Calculated properties

ordered Sn0.5Si0.5O2 (space group Pmn21), (100) surface, 6.0 Å thick film by PBE => average nearest-neighbor distance 1.779 Å, slab thickness between the outermost nuclei 6.099 Å, shortest interatomic distance d_min 1.646 Å
WSeTe (space group P63mc) by PBE+D3(BJ) => cell length a 3.388 Å, unit-cell edge length c 13.23 Å